Relaxed structures from a DFT study of Re on Ga's site in GaAl3P4 (P-43m)

They can include metastable forms and reference structures, such as a clean host or a free molecule. Learned potentials proposed many of the starting structures, and made any amorphous part.

A periodic cell (Al18Ga5P24Re, charge +1, net moment 1 μB), relaxed in DD-RSH-CAM:
48
Lattice="-5.4726 -5.4726 5.4726 -5.4726 5.4726 5.4726 -5.4726 0 -10.9453" pbc="T T T"
Al -8.212 0.033 -8.199
P -6.84 1.377 -6.837
P -9.613 4.131 -6.798
Al -8.187 -2.719 -5.505
Ga -5.464 0.001 -5.459
Al -8.198 2.733 -5.445
P -9.608 -4.122 -4.151
P -6.848 -1.376 -4.102
P -9.567 1.366 -4.099
Al -10.966 -2.725 -2.725
Al -8.202 -0.003 -2.736
Al -2.743 -0.027 -2.743
Al -10.911 2.736 -2.733
Al -5.472 2.732 -2.73
P -6.855 -4.095 -1.394
P -9.561 -1.382 -1.381
P -4.111 -1.372 -1.375
P -12.311 1.379 -1.387
P -6.845 1.37 -1.371
P -9.57 4.108 -1.369
Al -8.207 -2.746 -0.003
Ga -10.931 -0.001 -0.013
Ga -5.48 -0.001 0.005
Al -8.207 2.736 -0.004
P -9.56 -4.095 1.385
P -12.302 -1.371 1.368
P -6.852 -1.382 1.373
P -9.568 1.371 1.364
P -4.105 1.381 1.382
P -6.844 4.11 1.361
Al -5.45 -2.726 2.718
Al -13.671 -0.028 2.736
Al -8.212 -0.003 2.728
Al -10.943 2.732 2.722
Al -5.504 2.739 2.727
P -6.809 -4.122 4.146
P -9.567 -1.377 4.093
P -4.093 -1.369 4.088
P -6.848 1.367 4.093
Ga -10.949 0 5.449
Al -8.217 2.731 5.441
Re -5.474 -5.464 5.473
Al -8.227 -2.719 5.498
Ga -5.471 0.009 5.468
P -9.576 1.375 6.832
P -6.808 4.128 6.799
P -6.85 -1.366 6.851
Al -8.204 0.033 8.193

A periodic cell (Al18Ga5P24Re), relaxed in DD-RSH-CAM:
48
Lattice="-5.4726 -5.4726 5.4726 -5.4726 5.4726 5.4726 -5.4726 0 -10.9453" pbc="T T T"
P -6.844 1.38 -6.847
Al -8.209 -2.734 -5.485
Ga -5.47 0.001 -5.475
Al -8.21 2.741 -5.47
P -9.609 -4.137 -4.143
P -6.848 -1.375 -4.105
P -9.569 1.373 -4.101
Al -10.948 -2.735 -2.745
Al -8.207 0 -2.741
Al -2.732 -0.005 -2.735
Al -10.938 2.743 -2.744
Al -5.47 2.734 -2.737
P -6.85 -4.1 -1.381
P -9.567 -1.377 -1.379
P -4.103 -1.376 -1.379
P -12.315 1.381 -1.381
P -6.844 1.371 -1.374
P -9.568 4.103 -1.376
P -15.074 -1.332 -1.34
Al -8.207 -2.74 -0.003
Ga -10.943 0 -0.009
Ga -5.469 0 0.001
Al -8.207 2.739 -0.004
P -1.341 -1.332 1.338
P -9.564 -4.1 1.375
P -12.311 -1.374 1.372
P -6.845 -1.377 1.372
P -9.57 1.371 1.368
P -4.102 1.382 1.378
P -6.847 4.104 1.367
Al -5.466 -2.736 2.737
Al -13.682 -0.005 2.729
Al -8.207 0 2.733
Al -2.736 0.01 2.737
Al -10.945 2.735 2.729
Al -5.48 2.746 2.739
P -6.811 -4.134 4.137
P -9.566 -1.376 4.096
P -4.097 -1.369 4.095
P -6.846 1.372 4.096
Re -5.473 -5.47 5.468
Al -8.207 -2.733 5.479
Ga -10.943 0 5.466
Ga -5.471 0.005 5.469
Al -8.203 2.742 5.465
P -6.847 -1.367 6.845
P -9.57 1.381 6.84
Al -8.208 0.013 8.203

A periodic cell (Al18Ga5P24Re, charge +4), relaxed in DD-RSH-CAM:
48
Lattice="-5.4726 -5.4726 5.4726 -5.4726 5.4726 5.4726 -5.4726 0 -10.9453" pbc="T T T"
P -6.75 -1.279 -9.651
Al -8.263 0.095 -8.151
P -9.564 -1.379 -6.85
P -6.84 1.377 -6.822
Re -10.945 -5.443 -5.47
Al -8.137 -2.687 -5.537
Ga -5.473 -0.008 -5.432
Al -8.159 2.697 -5.382
P -9.638 -4.146 -4.164
P -6.843 -1.389 -4.081
P -9.571 1.352 -4.106
Al -2.803 -0.065 -2.79
Al -11.01 -2.686 -2.681
Al -8.191 -0.012 -2.726
Al -10.836 2.69 -2.68
Al -5.486 2.719 -2.732
P -6.839 -4.086 -1.392
P -9.539 -1.397 -1.386
P -4.121 -1.355 -1.356
P -12.297 1.374 -1.378
P -6.854 1.372 -1.373
P -9.574 4.134 -1.358
Al -8.209 -2.769 -0.003
Ga -10.89 -0.01 -0.016
Ga -5.523 -0.012 0.005
Al -8.204 2.721 -0.003
P -6.84 4.137 1.35
P -9.576 -4.088 1.385
P -12.289 -1.351 1.351
P -6.874 -1.398 1.38
P -9.558 1.373 1.363
P -4.124 1.373 1.372
Al -5.406 -2.687 2.674
Al -8.224 -0.013 2.718
Al -10.931 2.718 2.721
Al -5.578 2.692 2.671
Al -13.613 -0.064 2.779
P -9.572 -1.389 4.073
P -6.841 1.352 4.098
P -6.782 -4.153 4.17
Ga -10.939 -0.006 5.422
Al -8.253 2.692 5.378
Al -8.28 -2.684 5.534
Ga -5.467 0.008 5.465
P -6.849 -1.37 6.842
P -9.578 1.374 6.823
Al -8.148 0.094 8.141
P -9.674 -1.275 9.65

A periodic cell (Al18Ga5P24Re, charge -4), relaxed in DD-RSH-CAM:
48
Lattice="-5.4726 -5.4726 5.4726 -5.4726 5.4726 5.4726 -5.4726 0 -10.9453" pbc="T T T"
P -6.85 -1.279 -9.554
P -9.573 -1.417 -6.827
P -6.874 1.382 -6.849
Ga -10.934 -0.036 -5.469
Ga -5.487 0.034 -5.484
Al -8.224 2.816 -5.501
Re -10.943 5.421 -5.463
Al -8.239 -2.81 -5.443
P -9.597 -4.208 -4.126
P -12.292 -1.414 -4.11
P -6.86 -1.356 -4.11
P -9.572 1.417 -4.111
Al -10.912 -2.803 -2.771
Al -8.221 0.039 -2.757
Al -10.96 2.811 -2.758
Al -5.481 -2.708 -2.73
Al -13.642 -0.037 -2.738
Al -2.712 0.04 -2.72
P -9.56 -1.363 -1.387
P -4.095 -1.351 -1.38
P -15.024 -1.265 -1.376
P -12.298 1.373 -1.387
P -6.84 1.398 -1.37
P -9.557 4.125 -1.363
P -6.823 -4.071 -1.345
Al -8.194 -2.699 0.012
Ga -10.937 0.009 -0.007
Ga -5.459 0.018 0.016
Al -8.203 2.755 0.007
P -9.578 -4.069 1.361
P -12.303 -1.353 1.39
P -6.826 -1.357 1.403
P -9.567 1.396 1.385
P -4.1 1.379 1.402
P -6.843 4.122 1.371
Al -10.924 -2.709 2.741
Al -13.685 0.04 2.729
Al -2.753 -0.038 2.746
Al -5.477 -2.807 2.777
Al -8.175 0.044 2.764
Al -5.441 2.815 2.774
P -6.797 -4.205 4.129
P -9.537 -1.357 4.112
P -6.827 1.418 4.126
Al -8.157 -2.808 5.45
Ga -10.912 0.027 5.491
Al -8.179 2.813 5.511
P -9.524 1.375 6.855

A periodic cell (Al18Ga5P24Re, charge -4, net moment 2 μB), relaxed in DD-RSH-CAM:
48
Lattice="-5.4726 -5.4726 5.4726 -5.4726 5.4726 5.4726 -5.4726 0 -10.9453" pbc="T T T"
P -6.808 -1.331 -9.585
P -6.84 1.375 -6.857
P -9.557 -1.374 -6.84
Ga -10.933 -0.027 -5.47
Ga -5.459 0.033 -5.492
Al -8.227 2.774 -5.514
Al -8.234 -2.758 -5.43
P -9.597 -4.129 -4.125
P -12.309 -1.371 -4.096
P -6.83 -1.347 -4.105
P -9.564 1.392 -4.103
Al -10.905 -2.756 -2.767
Al -10.971 2.773 -2.758
Al -5.475 -2.726 -2.722
Al -13.685 -0.038 -2.701
Al -8.211 0.028 -2.746
Al -2.687 0.044 -2.695
P -6.844 -4.086 -1.354
P -9.568 -1.353 -1.365
P -4.075 -1.374 -1.376
P -15.055 -1.336 -1.353
P -12.313 1.378 -1.358
P -6.834 1.392 -1.371
P -9.555 4.104 -1.376
Al -8.198 -2.715 0.01
Re -16.408 -0.003 -0.001
Ga -10.953 0.013 0.011
Ga -5.444 0.013 -0.004
Al -8.201 2.74 0.008
P -9.56 -4.085 1.373
P -12.324 -1.37 1.383
P -6.825 -1.349 1.378
P -9.57 1.391 1.388
P -4.087 1.378 1.368
P -6.84 4.104 1.387
Al -10.933 -2.725 2.732
Al -13.711 0.049 2.706
Al -2.711 -0.04 2.708
Al -5.489 -2.755 2.776
Al -8.186 0.027 2.758
Al -5.428 2.772 2.771
P -6.804 -4.126 4.131
P -9.569 -1.35 4.112
P -6.835 1.392 4.117
Al -8.164 -2.754 5.441
Ga -10.938 0.028 5.501
Al -8.171 2.779 5.527
P -9.557 1.375 6.865

A periodic cell (Al18Ga5P24Re, charge -3, net moment 3 μB), relaxed in DD-RSH-CAM with forces of up to 0.14 eV/Å left:
48
Lattice="-5.4726 -5.4726 5.4726 -5.4726 5.4726 5.4726 -5.4726 0 -10.9453" pbc="T T T"
P -6.854 1.363 -6.865
Al -8.267 -2.779 -5.456
Ga -5.477 0.005 -5.504
Al -8.253 2.751 -5.529
P -9.63 -4.149 -4.151
P -6.851 -1.373 -4.127
P -9.589 1.371 -4.116
P -4.098 1.361 -4.11
Al -10.935 -2.777 -2.792
Al -8.236 -0.008 -2.763
Al -11.001 2.749 -2.776
Al -5.493 -2.733 -2.736
Al -2.697 0.023 -2.699
P -6.871 -4.111 -1.378
P -9.599 -1.374 -1.376
P -4.092 -1.394 -1.386
P -12.334 1.361 -1.369
P -6.858 1.366 -1.392
P -9.582 4.084 -1.393
Al -8.218 -2.724 -0.005
Ga -10.975 -0.009 0.001
Ga -5.46 -0.008 -0.022
Al -8.221 2.738 -0.009
P -1.353 -1.344 1.34
P -12.343 -1.39 1.368
P -6.833 -1.371 1.36
P -9.582 1.367 1.378
P -4.106 1.361 1.353
P -6.86 4.083 1.376
Al -10.95 -2.733 2.719
Al -13.742 0.022 2.681
Al -8.203 -0.009 2.746
Al -2.717 -0.038 2.691
Al -5.501 -2.778 2.774
Al -5.439 2.749 2.759
P -6.81 -4.147 4.132
P -9.591 -1.373 4.107
P -4.101 -1.379 4.085
P -6.852 1.373 4.099
P -4.133 4.124 4.11
Al -8.173 -2.777 5.437
Ga -10.966 0.003 5.485
Ga -5.483 -0.036 5.462
Al -8.183 2.751 5.516
Re -5.481 5.442 5.46
P -6.863 -1.378 6.84
P -9.586 1.362 6.846
Al -8.246 -0.036 8.233

A periodic cell (Al18Ga5P24Re, charge +3, net moment 1 μB), relaxed in DD-RSH-CAM:
48
Lattice="-5.4726 -5.4726 5.4726 -5.4726 5.4726 5.4726 -5.4726 0 -10.9453" pbc="T T T"
P -6.837 1.374 -6.837
Al -8.143 -2.71 -5.54
Ga -5.465 -0.007 -5.45
Al -8.162 2.718 -5.411
P -9.641 -4.129 -4.164
P -12.222 4.135 -4.168
P -6.844 -1.389 -4.101
P -9.559 1.359 -4.115
Al -2.781 -0.06 -2.779
Al -10.987 -2.701 -2.698
Al -8.187 -0.009 -2.737
Al -10.854 2.713 -2.713
Al -5.472 2.723 -2.737
P -6.839 -4.091 -1.402
P -9.542 -1.391 -1.392
P -4.123 -1.364 -1.372
P -12.286 1.369 -1.392
P -6.846 1.374 -1.382
P -9.565 4.124 -1.368
Al -8.201 -2.759 -0.01
Ga -10.893 -0.005 -0.018
Ga -5.507 -0.005 -0.006
Al -8.201 2.731 -0.012
P -6.841 4.127 1.345
P -9.564 -4.091 1.379
P -12.279 -1.361 1.35
P -6.856 -1.391 1.37
P -9.555 1.374 1.359
P -4.121 1.373 1.373
Al -5.415 -2.703 2.676
Al -8.215 -0.01 2.713
Al -10.933 2.723 2.712
Al -5.553 2.716 2.689
Al -13.624 -0.06 2.757
Al -2.771 0.07 2.765
P -6.762 -4.13 4.147
P -9.559 -1.389 4.077
P -4.085 -1.385 4.086
P -6.843 1.359 4.092
P -4.196 4.141 4.156
Ga -10.937 -0.008 5.425
Al -8.241 2.714 5.391
Re -5.47 -5.458 5.469
Al -8.26 -2.708 5.519
Ga -5.462 0.012 5.458
P -6.843 -1.377 6.838
P -9.568 1.368 6.821
Al -8.157 0.068 8.157

A periodic cell (Al18Ga5P24Re, charge -2), relaxed in DD-RSH-CAM:
48
Lattice="-5.4726 -5.4726 5.4726 -5.4726 5.4726 5.4726 -5.4726 0 -10.9453" pbc="T T T"
P -6.859 1.351 -6.892
Al -8.219 -2.784 -5.473
Ga -5.477 0.002 -5.506
Al -8.196 2.749 -5.525
P -9.603 -4.189 -4.212
P -6.854 -1.367 -4.127
P -9.569 1.39 -4.132
Al -10.939 -2.805 -2.821
Al -5.496 -2.735 -2.751
Al -8.229 0.003 -2.766
Al -10.969 2.765 -2.79
Al -13.657 -0.02 -2.727
Al -2.751 0.021 -2.692
P -6.86 -4.104 -1.38
P -9.584 -1.399 -1.412
P -4.136 -1.382 -1.374
P -15.017 -1.314 -1.358
P -12.295 1.376 -1.395
P -6.864 1.371 -1.383
P -9.565 4.103 -1.41
Al -8.217 -2.726 -0.009
Ga -10.939 -0.01 -0.029
Ga -5.497 -0.008 0.01
Al -8.22 2.749 -0.009
P -1.427 -1.323 1.345
P -9.576 -4.103 1.361
P -12.303 -1.383 1.356
P -6.848 -1.399 1.393
P -9.574 1.368 1.366
P -4.145 1.379 1.379
P -6.876 4.105 1.389
Al -10.944 -2.735 2.73
Al -13.688 0.021 2.674
Al -8.206 0.002 2.747
Al -2.782 -0.021 2.708
Al -5.493 -2.803 2.802
Al -5.472 2.771 2.777
P -9.582 -1.37 4.104
P -4.109 -1.396 4.11
P -6.872 1.392 4.117
P -6.835 -4.185 4.189
Al -8.216 -2.781 5.456
Ga -10.96 -0.004 5.484
Ga -5.484 -0.018 5.462
Al -8.247 2.749 5.509
Re -5.49 5.385 5.467
P -6.852 -1.393 6.819
P -9.581 1.348 6.874

A periodic cell (Al18Ga5P24Re, charge -2, net moment 2 μB), relaxed in DD-RSH-CAM:
48
Lattice="-5.4726 -5.4726 5.4726 -5.4726 5.4726 5.4726 -5.4726 0 -10.9453" pbc="T T T"
P -6.881 1.368 -6.858
Al -8.245 -2.805 -5.468
Ga -5.495 -0.001 -5.51
Al -8.241 2.779 -5.517
P -9.593 -4.193 -4.118
P -6.865 -1.384 -4.13
P -9.582 1.387 -4.118
P -4.119 1.364 -4.132
Al -10.934 -2.8 -2.774
Al -8.226 0.002 -2.767
Al -10.983 2.769 -2.774
Al -5.499 -2.735 -2.738
Al -2.746 0.009 -2.749
P -6.848 -4.108 -1.358
P -9.584 -1.381 -1.399
P -4.113 -1.379 -1.39
P -12.313 1.357 -1.396
P -6.855 1.372 -1.393
P -9.577 4.085 -1.385
Al -8.219 -2.729 -0.008
Ga -10.956 -0.012 -0.013
Ga -5.481 -0.005 -0.005
Al -8.22 2.732 -0.007
P -12.325 -1.379 1.375
P -6.851 -1.379 1.378
P -1.379 -1.306 1.368
P -9.585 1.37 1.376
P -4.123 1.364 1.379
P -6.861 4.087 1.367
Al -10.941 -2.736 2.719
Al -13.695 0.009 2.729
Al -8.209 0.004 2.748
Al -2.766 -0.037 2.737
Al -5.5 -2.796 2.753
Al -5.453 2.773 2.761
P -6.846 -4.184 4.09
P -9.572 -1.383 4.107
P -4.124 -1.412 4.107
P -6.858 1.39 4.103
Al -8.192 -2.8 5.446
Ga -10.944 -0.003 5.487
Ga -5.483 -0.02 5.463
Al -8.201 2.776 5.503
Re -5.491 5.46 5.464
P -6.838 -1.411 6.82
P -9.561 1.365 6.84
Al -8.2 -0.037 8.191
P -9.588 -1.295 9.57

A periodic cell (Al18Ga5P24Re, charge -1, net moment 3 μB), relaxed in DD-RSH-CAM:
48
Lattice="-5.4726 -5.4726 5.4726 -5.4726 5.4726 5.4726 -5.4726 0 -10.9453" pbc="T T T"
P -6.867 1.379 -6.847
Al -8.223 -2.783 -5.462
Ga -5.489 0.008 -5.492
Al -8.221 2.785 -5.497
P -9.552 -4.172 -4.081
P -6.859 -1.371 -4.118
P -9.58 1.402 -4.117
Al -10.932 -2.78 -2.757
Al -13.65 -0.006 -2.758
Al -8.226 0.012 -2.759
Al -2.754 -0.002 -2.763
Al -10.961 2.78 -2.754
Al -5.486 -2.73 -2.742
P -6.832 -4.097 -1.354
P -9.578 -1.375 -1.387
P -4.111 -1.37 -1.385
P -12.301 1.376 -1.386
P -6.847 1.372 -1.387
P -9.567 4.102 -1.367
Al -8.206 -2.723 -0.001
Ga -10.94 0.004 -0.007
Ga -5.473 0.005 0
Al -8.207 2.734 -0.003
P -9.585 -4.097 1.348
P -12.304 -1.37 1.377
P -6.835 -1.373 1.382
P -1.385 -1.301 1.386
P -9.567 1.373 1.381
P -4.115 1.378 1.381
P -6.848 4.101 1.359
Al -5.482 -2.784 2.75
Al -10.931 -2.73 2.735
Al -5.456 2.78 2.749
Al -13.66 -0.002 2.755
Al -8.19 0.012 2.753
Al -2.765 -0.006 2.751
P -6.861 -4.175 4.077
P -9.556 -1.373 4.111
P -4.109 -1.399 4.11
P -6.837 1.401 4.112
Re -5.472 -5.468 5.472
Al -8.191 -2.784 5.455
Ga -10.926 0.007 5.483
Ga -5.47 -0.01 5.468
Al -8.196 2.785 5.491
P -6.832 -1.396 6.827
P -9.547 1.377 6.839
P -9.561 -1.299 9.554

A periodic cell (Al18Ga5P24Re, charge -1, net moment 1 μB), relaxed in DD-RSH-CAM:
48
Lattice="-5.4726 -5.4726 5.4726 -5.4726 5.4726 5.4726 -5.4726 0 -10.9453" pbc="T T T"
P -6.848 1.376 -6.856
Al -8.222 -2.76 -5.473
Ga -5.47 0.006 -5.488
Al -8.202 2.756 -5.495
P -9.613 -4.161 -4.166
P -6.85 -1.368 -4.117
P -9.568 1.392 -4.108
Al -10.933 -2.767 -2.773
Al -13.653 0.004 -2.753
Al -8.209 0.011 -2.75
Al -10.956 2.764 -2.754
Al -5.484 -2.729 -2.743
Al -2.727 0.017 -2.719
P -6.852 -4.097 -1.377
P -9.569 -1.377 -1.393
P -4.107 -1.375 -1.383
P -15.015 -1.318 -1.385
P -12.304 1.382 -1.383
P -6.84 1.377 -1.377
P -9.56 4.104 -1.381
Al -8.207 -2.725 -0.003
Ga -10.942 -0.002 -0.013
Ga -5.47 -0.002 0.005
Al -8.207 2.743 -0.003
P -9.563 -4.097 1.369
P -12.308 -1.373 1.376
P -6.843 -1.376 1.386
P -1.4 -1.318 1.379
P -9.574 1.377 1.371
P -4.112 1.382 1.379
P -6.854 4.106 1.374
Al -10.932 -2.728 2.735
Al -13.689 0.017 2.712
Al -8.205 0.011 2.743
Al -2.761 0.002 2.747
Al -5.461 2.765 2.748
Al -5.481 -2.768 2.766
P -9.564 -1.369 4.108
P -4.109 -1.378 4.109
P -6.849 1.393 4.104
P -6.804 -4.159 4.16
Al -8.193 -2.759 5.467
Ga -10.944 0.005 5.478
Ga -5.471 0.001 5.469
Al -8.213 2.756 5.491
Re -5.472 5.405 5.469
P -6.832 -1.376 6.831
P -9.568 1.375 6.85
